When thermal ALD of Mo on Mo(110) from Mo((CH3)3CN)2Cl2, then AlH3(N(CH3)3) (doses: 10 Pa for 2 s then 100 Pa for 10 s, with 5 s purges) is calculated with a mean-field microkinetic model on RPBE//rev-vdW-DF2 (worse than guessing on published processes) (remark: this model missed its lab check; the model has no sink for the precursor's carbon, so any that stays limits growth; the cycles deposit an excess of the co-reactant's metal, with solid AlN favoured; the co-reactant alone keeps depositing its own metal; not yet steady), the net growth per cycle of molybdenum at a deposition temperature of 200 °C is 0.00 atoms/nm².
When MoSi₂ thermal ALD with an ABC sequence of MoCl₅, SiHCl₃ and H₂ on Si-terminated hexagonal MoSi₂(101̄1) (doses: 10 Pa for 2 s then 100 Pa for 10 s then 100 Pa for 10 s, with 5 s purges) is calculated with a mean-field microkinetic model on r²SCAN+rVV10//rev-vdW-DF2 (worse than guessing on published processes) (remark: this model missed its lab check; some by-products' volatility is assumed; saturation is unsure, as dense layers rebuild the surface; etching; that may be false, as this functional puts deposition too far uphill; the amount may depend on the film's assumed reach), the net growth per cycle of molybdenum at a deposition temperature of 300 °C is -2.2 atoms/nm², the net growth per cycle of silicon at a deposition temperature of 300 °C is -4.4 atoms/nm², the net growth per cycle of molybdenum at a deposition temperature of 400 °C is -5.0 atoms/nm² and the net growth per cycle of silicon at a deposition temperature of 400 °C is -10 atoms/nm².
When thermal ALD of Mo5Si3 on Si-terminated Mo5Si3(110) from MoF6, then SiH4, then H2 (doses: 10 Pa for 2 s then 100 Pa for 10 s then 100 Pa for 10 s, with 5 s purges) is calculated with a mean-field microkinetic model on optB88-vdW//rev-vdW-DF2 (worse than guessing on published processes) (remark: this model missed its lab check; some by-products' volatility is assumed; saturation is unsure, as dense layers rebuild the surface; self-limited growth, off the film's composition), the net growth per cycle of molybdenum at a deposition temperature of 200 °C is 0.45 atoms/nm² and the net growth per cycle of silicon at a deposition temperature of 200 °C is 0.89 atoms/nm².